Calculated properties

1. Ge(111), with one H on each top Ge atom, etch step (*Ge)GeF3 + HF(g) → *GeH + GeF4(g) (HF breaking the last Ge-Ge back bond; once the site has reacted with 2 HF), 1.25 nm² cell: HSE06-D3(BJ)//r2SCAN+rVV10 with a ωB97M-V cluster correction (remark: r2SCAN+rVV10 missed its lab check on barriers; a barrierless path may exist; may include the relief of strain in an etched pit; other bonds change too) reverse activation energy relative to the adsorbed products 1.03 eV
2. Si dangling bond back-bonded to three O atoms near the interface of SiO₂ on Si₀.₅Ge₀.₅(001) strained to Si, 3.6 Å into the amorphous SiO2 from interface 2, total charge 0, reaction: Si• + NH3 → Si-NH2 + H: RPBE (remark: one path at one site in one model; the bonds that change differ from those named; an end point may not be fully relaxed; more than one step, with one saddle converged; the products have a lower arrangement; no saddle lies above both ends; not checked against measurements) backward barrier 0.00 eV
3. amorphous InGaZnO₄ with an unpassivated surface, etch step *In + *OH + HCl(g) → *In-Cl + H2O(g) (HCl turning OH into H2O, with its Cl going to In; once the site has reacted with 1 HCl), 1.16 nm² cell: ωB97M-V//r2SCAN+rVV10 (remark: not checked against measurements; one patch of a glass that a learned potential made; other bonds change too; the path doesn't form the gaseous product; the reference surface relaxed to a lower form) reverse activation energy from the adsorbed products 1.44 eV
4. a regular Si-Si bond near the interface of SiO2 on relaxed Si0.25Ge0.75(001), 0.7 Å into the Si0.25Ge0.75 from interface 2, total charge 0, reaction: Si-Si + NH3 → Si-NH2 + H-Si: r2SCAN (remark: one path at one site in one model; an end point may not be fully relaxed; not checked against measurements) backward barrier 2.11 eV
5. pristine (001) facet of anatase TiO₂, etch step CF4(g) → CF3 (on 1 O and 1 Ti) + F (on 1 Ti), with the surface's Ti-O parted (CF4 breaking its C-F bond), 1.28 nm² cell: ωB97M-V//r2SCAN+rVV10 (remark: not checked against measurements; a higher saddle may lie on the way; the saddle covers only a later part of the step; the saddle covers only part of the step; the surface is metastable, as it has a lower form) barrier height for the reverse reaction 4.24 eV
6. adsorbate-free Co(0001), reaction MoCl5 → MoCl4* + Cl* (dissociative adsorption), 0.84 nm² cell: r2SCAN+rVV10 (remark: this method missed its lab check on barriers; a higher saddle may lie on the way; a lower path may exist; the saddle covers only a later part of the step; the saddle covers only part of the step; the saddle may be that of another motion) reverse activation barrier Ea(rev) 0.29 eV
7. β-Si3N4(0001) with 6.0 NH2 and 6.0 NH per nm², reaction N-H* + Cu(acac)2 → N-Cu(acac)* + Hacac (first ligand exchange), 1.50 nm² cell: r2SCAN+rVV10 (remark: this method missed its lab check on barriers; a higher saddle may lie on the way; the saddle covers only a later part of the step; the saddle covers only part of the step) reverse activation energy from the adsorbed products 0.01 eV
8. SiO2 on Si0.75Ge0.25(001) strained to Si, Si dangling bond (backed by two Si and one Ge, a centre of the Pb family) near the interface, 0.9 Å into the Si0.75Ge0.25 from interface 1, total charge -1, reaction: Si-H → bare Si + H in a nearby bond: HSE06 (remark: one path at one site in one model; the bonds that change differ from those named; the products have a lower arrangement; this method missed its lab check) backward barrier 0.04 eV
9. Si dangling bond back-bonded to three Si atoms near the HfO₂/Si(001) interface, 0.7 Å into the Si from interface 2, the lower (001) face of Si against HfO2, total charge 0, reaction: Si-H → bare Si + H on a nearby anion: HISS (remark: one path at one site in one model; the atom ends bonded to another, not bare; the same calculation in HSE06 missed its lab check) backward barrier 1.11 eV, EFS − EIS 0.35 eV
10. amorphous Ta2O5 with 4.7 OH per nm², etch step *Ta + *OH + HF(g) + NH3(g) → *Ta-F + H2O(g) + NH3(g) (HF turning OH into H2O, with NH3 as the proton's relay), at a site with one Ta that starts bonded to O at 1.88, O at 1.89, O at 1.90, O at 1.91 and O at 2.05 Å, 1.27 nm² cell: r2SCAN+rVV10 (remark: not checked against measurements; a higher saddle may lie on the way; one patch of a glass that a learned potential made; the saddle covers only a later part of the step; the saddle covers only part of the step; the surface is metastable, as it has a lower form) reverse activation energy relative to the adsorbed products 0.05 eV
11. adsorbate-free W(110), reaction B2H6 → H* + B2H5* (dissociative adsorption), 1.13 nm² cell: r2SCAN+rVV10 (remark: this method missed its lab check on barriers; a higher saddle may lie on the way; a lower path may exist; other bonds change too; the saddle covers only a later part of the step; the saddle covers only part of the step) reverse activation barrier Ea(rev) 0.83 eV
12. Si(001) 2×1 surface without co-adsorbates, reaction CH3* + H* → CH4(g) (recombinative desorption) at facing atoms of two dimer rows (Ge-CH3 and Ge-H), 2.36 nm² cell: r2SCAN+rVV10 (remark: this method missed its lab check on barriers; a bare dimer is flat rather than buckled in some state; a state with two lone dangling bonds may have a lower, spin-polarized form; its electronic state is in doubt) reverse activation energy from the adsorbed products 1.07 eV